First-principles data

Crystal & Symmetry & Case & Method & Remark & Result \\
\hline
Sc2Si2O7 (100) & P-1, #2 & on: cation & r²SCAN & - & adsorption energy of NH3 on a metal or metalloid ion -1.25 eV \\
Fe2GaO2(BO3) & Pbam, #55 & (001)-oriented surface, on: cation, u: Fe 4.5 & r²SCAN+U with 4.5 eV on Fe & - & adsorption energy of NH3 on a metal or metalloid ion -1.14 eV \\
Li3Cd2SbO6 (10-1) & C2/m, #12 & - & r²SCAN & with the NH3 split & adsorption energy of NH3 on a metal or metalloid ion -0.92 eV; adsorption energy of H2O on a metal or metalloid ion less that of NH3 0.07 eV \\